1. TaN (P-62m), added Au atom, having taken the site of one N, which it pushed off: r²SCAN Bader charge on Au -1.23 e, Au magnetic moment 0 μB, V_rel 23.6 Å3, closest Au-Ta contact 2.31 Å, closest Au-N contact 2.66 Å